An O atom (bonded to 1 In at 2.10 Å and 2 Hf at 2.14 to 2.25 Å; 0.4 Å into the amorphous InGaZnO4 from the interface) in a stack of bilayer of a-HfO2 on top of a-InGaZnO4 was studied in PBEsol ΔSCF on HSE06 geometries (remark: atoms' shifts narrowly missed their lab check; one small model of the interface), where its ΔBE(O 1s) vs. the amorphous InGaZnO4 interior mean equals -1.36 eV, its O 1s binding-energy shift in the initial-state approximation, referenced to the mean line inside the amorphous InGaZnO4 layer equals -1.25 eV and its ΔBE(O 1s) from final-state screening (vs. a-InGaZnO4 interior average) equals -0.11 eV.
Within HSE06 ΔSCF on r²SCAN geometries, an O atom (of a hydroxyl; neighbours In at 2.25 Å (which has 6 O), In at 2.25 Å (6 O), In at 2.45 Å (5 O); H at 0.987 Å; 0.99 Å from the defect) at an O vacancy holding two H (charge +2; as one H on metal and a hydroxyl; the missing O was bonded to 3 In; nearest metals In at 2.1 Å, In at 2.1 Å, In at 2.3 Å, In at 3.4 Å and In at 3.6 Å) in non-crystalline In-Zn oxide of metal composition In:Zn = 5:1 (remark: a learned potential made the glass; includes a lasting rearrangement of the glass; without the cell's charged background, about 0.2 eV higher per unit of positive charge) is found to have a ΔBE(O 1s) relative to the O mean in the defect-free film of 1.22 eV.
An O atom (neighbours Zn at 2.05 Å (which has 4 O), In at 2.06 Å (4 O), In at 2.16 Å (6 O), In at 2.24 Å (5 O)) in amorphous In-Zn oxide (In:Zn = 2:1) (defect-free, quenched sample 1) was studied in LAK ΔSCF on r²SCAN geometries (remark: not checked against measurements; a learned potential made the glass), where its ΔBE(O 1s) relative to the O mean in the defect-free film equals 0.31 eV.
Ti on Hf's site next to interstitial H in monoclinic HfO2 (P21/c) (charge +1, atom: O with 1 H at 0.98 Å, 1 Ti at 2.13 Å and 2 Hf at 2.21 to 2.27 Å, 1.0 Å from the defect) was studied in r²SCAN ΔSCF (remark: such values missed their lab check), where its O 1s XPS chemical shift vs. the equivalent site in the defect-free crystal equals 2.25 eV, its O 1s XPS chemical shift vs. the mean of all oxygen sites in the defect-free crystal equals 2.01 eV, its initial-state contribution to the O 1s core-level shift relative to the same site in the perfect crystal equals 1.68 eV and its final-state term of the O 1s CLS (referenced to the equivalent site in the defect-free bulk) equals 0.57 eV.
Ge_In-C_O in bixbyite In2O3 (charge +3, on the In site with 6 O at 2.13 to 2.23 Å, atom: O with 1 C at 1.30 Å and 1 In at 2.19 Å, 1.3 Å from the defect) was studied in PBEsol ΔSCF on r²SCAN geometries (remark: such values missed their lab check), where its EB(O 1s) − EB(O 1s, perfect crystal) equals 3.63 eV.
Within HSE06 ΔSCF on r²SCAN+rVV10 geometries, an O atom (in HO2; bonded to H and O, and to Zr of the surface; donating an H bond to O) of reacted H2O2 (split into HO2 (on Zr) and H (on O)) on hydroxylated monoclinic ZrO2(-111), with 4.5 bridging OH per nm² (coverage 0.75 per nm²) (remark: not checked against measurements; other products may be lower; less sure, as electrons probably drifted into a level that the hole pulls down) is found to have an O 1s core-level shift (CLS) referenced to the O with H and O as bonded neighbors in isolated gas-phase H2O2 of -2.78 eV.
Within r²SCAN ΔSCF on HSE06 geometries, an O atom (bonded to 1 Al at 1.83 Å and 2 Hf at 2.09 to 2.13 Å; 2.8 Å from the defect's centre; 1.7 Å into the amorphous HfO2 from the interface) at an O vacancy (charge 0; 3.1 Å into the amorphous HfO2 from the interface) in a stack of bilayer of a-HfO2 on top of a-Al2O3 (remark: atoms' shifts narrowly missed their lab check; one small model of the interface) is found to have a XPS binding-energy shift of O 1s from the same atom's defect-free value of 0.07 eV.
An O atom (neighbours Ga at 1.86 Å (which has 4 O), Ga at 1.89 Å (5 O), Ga at 1.94 Å (5 O)) in amorphous Ga2O3 (defect-free, quenched sample 1) was studied in HSE06 ΔSCF on r²SCAN geometries (remark: not checked against measurements; a learned potential made the glass), where its ΔBE(O 1s) relative to the O mean in the defect-free film equals 0.38 eV.
An added O atom (bonded to 4 W at 1.95 to 2.12 Å; in the electrode's outer plane that the polarization points away from) at interstitial O (in the electrode's outer plane that the polarization points away from) in a stack of W(001)/orthorhombic Hf0.5Zr0.5O2/W(001) stack with 6.0 extra O atoms per nm² was studied in LAK ΔSCF on r²SCAN geometries (remark: atoms' shifts narrowly missed their lab check; one small model of the interface; the stack has a lower, rebuilt form; the shift's zero is unsure by a few tenths of an eV), where its core-level O 1s binding-energy shift (relative to the mean line 3 to 5.5 Å from the metal in the orthorhombic Hf0.5Zr0.5O2 without the defect) equals 1.35 eV.
Within HSE06 ΔSCF on r²SCAN geometries, an O atom (neighbours Ga at 1.79 Å (which has 4 O), Ga at 2.00 Å (5 O), In at 2.13 Å (5 O); 2.48 Å from the defect) at interstitial H (charge -1; as H on metal; nearest metals Ga at 1.8 Å, In at 2.0 Å, Ga at 2.8 Å, Ga at 3.0 Å and Ga at 3.2 Å) in amorphous In-Ga-Zn-O (In:Ga:Zn = 2:3:1) (remark: not checked against measurements; a learned potential made the glass; usually not the lowest form at this charge; without the cell's charged background, about 0.2 eV higher per unit of positive charge) is found to have a ΔBE(O 1s) relative to the O mean in the defect-free film of -0.48 eV.
Within r²SCAN ΔSCF, an O atom (neighbours Ga at 1.83 Å (which has 4 O), Zn at 1.88 Å (3 O), Zn at 1.90 Å (3 O); 3.32 Å from the defect) at an O vacancy holding one H (charge +1; as H on metal; the missing O was bonded to 1 In and 2 Zn; nearest metals Zn at 1.8 Å, In at 2.2 Å, Zn at 2.9 Å, Ga at 3.1 Å and Ga at 3.2 Å) in amorphous InGaZnO4 of low density (5.24 g/cm³) (remark: not checked against measurements; a learned potential made the glass; without the cell's charged background, about 0.2 eV higher per unit of positive charge) is found to have a ΔBE(O 1s) relative to the O mean in the defect-free film of 0.93 eV.
Within r²SCAN ΔSCF, an O atom (neighbours Ga at 2.02 Å (which has 5 O), In at 2.07 Å (5 O), In at 2.11 Å (5 O), Ga at 2.20 Å (5 O); 2.73 Å from the defect) at an O vacancy (charge 0; the missing O was bonded to 2 In and 2 Ga; nearest metals Ga at 1.5 Å, In at 1.9 Å, In at 2.3 Å, Ga at 2.5 Å and Ga at 3.4 Å) in non-crystalline In-Ga oxide of metal composition In:Ga = 1:2 (remark: not checked against measurements; a learned potential made the glass) is found to have a ΔBE(O 1s) relative to the O mean in the defect-free film of -0.45 eV.
An O atom (in C2H6GaO3; bonded to H and O; accepting 2 H bonds from O, donating an H bond to O) of the adsorbed product of the step O-GaMe2* + O3 → O-GaMe(CH2-OOOH)* (earlier: GaMe3 binds at O-H and loses Me as CH4) on α-cristobalite SiO2(101) with 4.9 single silanols per nm² (coverage 0.61 per nm²) was studied in HSE06 ΔSCF on r²SCAN+rVV10 geometries (remark: not checked against measurements; the product may have lower forms), where its chemical shift ΔEb of the oxygen 1s binding energy relative to oxygen bonded to oxygen in O3 vapour equals -2.86 eV.
H_i-H_i in hexagonal La2O3 (P-3m1, #164) (charge +2, on the O site with 4 La at 2.37 to 2.45 Å, atom: O with 1 H at 0.99 Å, 6 La at 2.64 to 3.05 Å and 1 O at 2.68 Å, 1.0 Å from the defect) was studied in r²SCAN ΔSCF (remark: such values missed their lab check), where its O 1s XPS chemical shift vs. the equivalent site in the defect-free crystal equals 2.60 eV, its O 1s XPS chemical shift vs. the mean of all oxygen sites in the defect-free crystal equals 2.34 eV, its initial-state contribution to the O 1s core-level shift relative to the same site in the perfect crystal equals 1.67 eV and its final-state term of the O 1s CLS (referenced to the equivalent site in the defect-free bulk) equals 0.93 eV.
Interstitial O in rutile SnO2 (P42/mnm) (charge 0, atom: O with 3 Sn at 2.05 to 2.10 Å and 1 O at 2.56 Å, 2.6 Å from the defect) was studied in r²SCAN ΔSCF (remark: such values missed their lab check), where its EB(O 1s) − EB(O 1s, perfect crystal) equals -0.19 eV, its initial-state O 1s binding-energy shift with respect to the pristine crystal equals -0.16 eV and its final-state contribution to the O 1s core-level shift relative to the perfect crystal equals -0.03 eV.
An O atom (in C2H5O3Zn; bonded to C and O) of the adsorbed product of the step O-ZnEt* + O3 → O-Zn(OOOEt)* (earlier: ZnEt2 binds at O-H and loses Et as C2H6) on hydroxylated wurtzite ZnO(0001) surface with 5.6 OH per nm² in bridge sites (coverage 0.92 per nm²) was studied in r²SCAN ΔSCF on r²SCAN+rVV10 geometries (remark: not checked against measurements; the slab has an unscreened polarization field; the product may have lower forms; less sure, as electrons probably drifted into a level that the hole pulls down), where its chemical shift ΔEb of the oxygen 1s binding energy relative to oxygen bonded to oxygen in O3 vapour equals -5.38 eV and its ΔBE_final-state(O 1s) relative to O bonded to O in O3(g) equals -2.27 eV.
Within HSE06 ΔSCF, an O atom (bonded to 2 Zr at 2.02 to 2.23 Å and 1 Hf at 2.11 Å; 3.0 Å from the defect's centre; 1.8 Å into the orthorhombic Hf0.5Zr0.5O2 from the interface) at an O vacancy (charge 0; 0.3 Å into the orthorhombic Hf0.5Zr0.5O2 from the interface) in a stack of orthorhombic Hf0.5Zr0.5O2(100)/amorphous SiO2 stack (remark: atoms' shifts narrowly missed their lab check; one small model of the interface; the alloy is an ordered stand-in) is found to have a XPS binding-energy shift of O 1s from the same atom's defect-free value of -0.03 eV.
Within PBEsol ΔSCF on HSE06 geometries, an O atom (bonded to 2 Si at 1.62 to 1.64 Å with an angle of 131°; 0.2 Å from the defect's centre; 3.2 Å into the amorphous Si4O5N2 from the interface) at an N vacancy (charge -1; 3.0 Å into the amorphous Si4O5N2 from the interface) in a stack of (001)Si/Si4O5N2 structure (remark: atoms' shifts narrowly missed their lab check; one small model of the interface; atoms move off their sites) is found to have an O 1s BE shift (reference: mean peak position inside the amorphous Si4O5N2, defect absent) of -0.83 eV, an oxygen 1s chemical shift excluding final-state screening, referred to the average photoemission line inside the amorphous Si4O5N2 film without the defect of -0.55 eV and a screening contribution to the O 1s binding-energy shift with respect to the average inside the a-Si4O5N2 without the defect of -0.28 eV.
An O atom (bonded to C) of intact adsorbed CO on bare Si(100) p(2×2) surface with tilted dimers (coverage 0.85 per nm²) was studied in PBEsol ΔSCF on r²SCAN+rVV10 geometries (remark: not checked against measurements; less sure, as electrons probably drifted into a level that the hole pulls down), where its ΔEB(O 1s) relative to C-bonded O in CO gas equals -4.37 eV.
The O atom (of those within 4 Å) whose 1s level changes most at an O vacancy holding one H (charge -1; with two electrons trapped on metals) in amorphous In-Ga-Zn-O (In:Ga:Zn = 5:1:3) was studied in r²SCAN ΔSCF (remark: not checked against measurements; a learned potential made the glass; without the cell's charged background, about 0.2 eV higher per unit of positive charge; most sites may ionize in a larger cell; most sites are probably less stable than at charge +1), where its O 1s BE shift vs. the defect-free film's O mean (average of 6 sites) equals -0.79 eV, its shift in O 1s core-electron binding energy (ΔCEBE) from the O average of the film without defects, minimum of 6 sites equals -1.43 eV and its Eb(O 1s, highest of 6 sites) − Eb(O 1s, defect-free film mean) equals -0.11 eV.
An O atom (neighbours Zn at 2.00 Å (which has 4 O), In at 2.05 Å (5 O), In at 2.10 Å (5 O); 2.54 Å from the defect) at an O vacancy holding one H (charge +1; as H on metal; the missing O was bonded to 2 In and 2 Zn; nearest metals Zn at 2.0 Å, Zn at 2.1 Å, In at 2.1 Å, In at 2.4 Å and Zn at 3.4 Å) in amorphous In-Zn oxide (In:Zn = 1:2) was studied in r²SCAN ΔSCF (remark: not checked against measurements; a learned potential made the glass; without the cell's charged background, about 0.2 eV higher per unit of positive charge), where its ΔBE(O 1s) relative to the O mean in the defect-free film equals 0.00 eV.
Within LAK ΔSCF on r²SCAN geometries, an O atom (neighbours Ga at 1.87 Å (which has 5 O), Zn at 1.97 Å (4 O), In at 2.23 Å (5 O), In at 2.31 Å (6 O); 2.96 Å from the defect) at an O vacancy (charge 0; the missing O was bonded to 2 In and 2 Zn; nearest metals Zn at 1.6 Å, Zn at 1.7 Å, In at 1.9 Å, In at 2.6 Å and Ga at 3.4 Å) in amorphous In-Ga-Zn-O (In:Ga:Zn = 2:1:2) (remark: not checked against measurements; a learned potential made the glass) is found to have a ΔBE(O 1s) relative to the O mean in the defect-free film of 0.01 eV.
Within HSE06 ΔSCF on r²SCAN+rVV10 geometries, an O atom (bonded to C and Hf, and to Al of the surface; O-C 1.42 Å, O-Hf 2.23 Å, O-surface Al 1.78 Å) of intact adsorbed Hf(OMe)4 on am-Al2O3 with a surface OH concentration of 7.2 per nm² (coverage 0.90 per nm²) (remark: not checked against measurements; one small patch, and a learned potential made the glass; the surface is metastable, as it has a lower form; partly dissociated, with a bond stretched by over 18%; a bond of the surface opens) is found to have a change in oxygen 1s binding energy from that of oxygen bonded to carbon and hafnium in hafnium(IV) methoxide vapour of 0.23 eV.
Within r²SCAN ΔSCF, an O atom (neighbours Zn at 1.97 Å (which has 4 O), Zn at 2.02 Å (4 O), In at 2.08 Å (5 O), Zn at 2.10 Å (5 O); 2.47 Å from the defect) at an O vacancy (charge +2; the missing O was bonded to 2 In and 2 Zn; nearest metals Zn at 2.1 Å, In at 2.4 Å, In at 2.5 Å, Zn at 2.5 Å and In at 3.2 Å) in amorphous In-Ga-Zn-O (In:Ga:Zn = 3:1:2) (remark: not checked against measurements; a learned potential made the glass; without the cell's charged background, about 0.2 eV higher per unit of positive charge) is found to have a ΔBE(O 1s) relative to the O mean in the defect-free film of 0.44 eV.
An O atom (of a hydroxyl; neighbours Zn at 1.99 Å (which has 5 O), Ga at 2.07 Å (5 O), In at 2.24 Å (6 O); H at 1.025 Å; 1.03 Å from the defect) at interstitial H (charge +1; as a hydroxyl; nearest metals Zn at 2.3 Å, In at 2.6 Å, Ga at 2.7 Å, In at 2.7 Å and In at 2.9 Å) in amorphous In-Ga-Zn-O (In:Ga:Zn = 4:1:1) was studied in HSE06 ΔSCF on r²SCAN geometries (remark: a learned potential made the glass; includes a lasting rearrangement of the glass; without the cell's charged background, about 0.2 eV higher per unit of positive charge), where its ΔBE(O 1s) relative to the O mean in the defect-free film equals 0.90 eV.
Within HSE06 ΔSCF on HSE06+D3(BJ) geometries, an O atom (bonded to 2 Hf at 1.94 to 1.99 Å with an angle of 110°; 0.0 Å from the defect's centre; 1.2 Å into the amorphous HfO2 from the interface) at an O dangling bond (backed by two Hf) (charge -1; 1.2 Å into the amorphous HfO2 from the interface) in a stack of non-crystalline HfO2 on top of a single MoS2 monolayer (remark: atoms' shifts narrowly missed their lab check; one small model of the interface) is found to have a XPS binding-energy shift of O 1s from the same atom's defect-free value of -2.54 eV.
An O atom (bonded to 4 Hf at 2.12 to 2.25 Å; 5.2 Å into the amorphous HfO2 from the electrode's outer plane) in a stack of pair of Pt(111) electrodes separated by amorphous HfO2 was studied in LAK ΔSCF on r²SCAN geometries (remark: atoms' shifts narrowly missed their lab check; one small model of the interface; the stack has a lower, rebuilt form; the shift's zero is unsure by a few tenths of an eV), where its O 1s core-electron binding energy shift (ΔCEBE), zeroed at the mean for amorphous HfO2 lying 3 to 5.5 Å from the metal equals -0.32 eV.
An O atom (bonded to 1 H at 0.98 Å, 1 Zn at 1.95 Å and 1 In at 2.15 Å; bonded to the added H; 1.5 Å into the amorphous In3GaZn2O8 from the interface) at an O vacancy with added 2 H (charge +3; spin moment 1 μB; 1.9 Å into the amorphous In3GaZn2O8 from the interface) in a stack of amorphous Al2O3 on amorphous In3GaZn2O8 was studied in HSE06 ΔSCF (remark: atoms' shifts narrowly missed their lab check; one small model of the interface; the mean of any spin-split line; includes a wider rearrangement of the stack; the passivant doesn't stay bonded at the defect), where its O 1s BE shift (reference: mean peak position inside the amorphous In3GaZn2O8, defect absent) equals 1.87 eV.
An O atom (bonded to 1 H at 0.98 Å and 1 Si at 1.60 Å with an angle of 122°; 3.2 Å from the defect's centre; 3.9 Å into the amorphous SiO2 from the interface) at a Si dangling bond (backed by three O) with added NH2 (charge 0; 2.7 Å into the amorphous SiO2 from the interface) in a stack of (001)Si/SiO2 structure was studied in HSE06 ΔSCF (remark: atoms' shifts narrowly missed their lab check; one small model of the interface), where its XPS binding-energy shift of O 1s from the same atom's defect-free value equals -0.46 eV.
An O atom (bonded to 1 In at 2.08 Å and 2 Hf at 2.08 to 2.21 Å; 1.0 Å into the amorphous HfO2 from the interface) in a stack of bilayer of a-HfO2 on top of a-InGaZn4O7 was studied in HSE06 ΔSCF (remark: atoms' shifts narrowly missed their lab check; one small model of the interface; includes this model's interface dipole), where its ΔBE(O 1s) vs. the amorphous InGaZn4O7 interior mean equals -0.84 eV.
An O atom (neighbours In at 2.11 Å (which has 5 O), In at 2.23 Å (4 O), In at 2.25 Å (5 O), In at 2.34 Å (5 O); 2.09 Å from the defect) at an O vacancy (charge +2; the missing O was bonded to 4 In; nearest metals In at 2.1 Å, In at 2.3 Å, In at 2.7 Å, In at 2.9 Å and In at 3.2 Å) in amorphous In-Ga-Zn-O (In:Ga:Zn = 10:1:1) was studied in LAK ΔSCF on r²SCAN geometries (remark: not checked against measurements; a learned potential made the glass; without the cell's charged background, about 0.2 eV higher per unit of positive charge), where its ΔBE(O 1s) relative to the O mean in the defect-free film equals 0.65 eV.
An O atom (bonded to 1 Ga at 1.80 Å, 1 Zn at 1.95 Å and 1 In at 2.14 Å; 3.0 Å from the defect's centre; 1.7 Å into the amorphous In3GaZn2O8 from the interface) at an O vacancy with added F (charge +1; 0.6 Å into the amorphous In3GaZn2O8 from the interface) in a stack of amorphous HfO2 on amorphous In3GaZn2O8 was studied in r²SCAN ΔSCF on HSE06 geometries (remark: atoms' shifts narrowly missed their lab check; one small model of the interface; includes a wider rearrangement of the stack), where its XPS binding-energy shift of O 1s from the same atom's defect-free value equals -0.38 eV.